[r2SCAN on HSE06 geometries] 4H-silicon carbide [P63mc, No. 186], B_C-Ge_Si complex, 4H polytype, charge 0, spin 1/2, on the hexagonal site of Si and the quasi-cubic site of C, about C1 symmetry, nucleus: C with 4 Si at 1.89 Å, 6.2 Å from the atom with the most spin (remark: in a test radical the isotropic part was over 25% off the all-electron value): ¹³C Fermi contact term a = 11.4 MHz, anisotropic ¹³C HFC A_aniso (A∥ = A_iso + 2A_aniso) = 7.06 MHz